rev-vdW-DF2 run on AlH(CH3)Cl on the (101) face of Al/Cu-terminated θ-CuAl2 finished: r(Al–Cl) within the adsorbate = 2.32 Å, r(Al–H) within the adsorbate = 1.75 Å
rev-vdW-DF2 run on Al(CH3O)Cl adsorbed on Al-terminated D023-ZrAl3(110) finished: r(Al–Cl) within the adsorbate = 2.15 Å